{"formula": "clean Si(001)-(2×1) with rebonded SB steps", "case": "reaction Si3H8(g) → SiH(SiH3)2* + H* (dissociative adsorption) at two neighbouring rebonded atoms at a step's foot (bare Si and bare Si), A = 4.73 nm² per surface cell", "xc": "r2SCAN+rVV10", "remark": "other bonds change too; the steps were kept buckled, though a level form with spins is lower in some methods", "TS distance between the two Si atoms that become bonded [angstrom]": 3.22, "TS distance between the H and Si atoms that become bonded [angstrom]": 1.75, "d(Si–H) at the TS (bond cleaved) [angstrom]": 1.66, "lower bound on the imaginary frequency of the transition state [1/cm]": 53}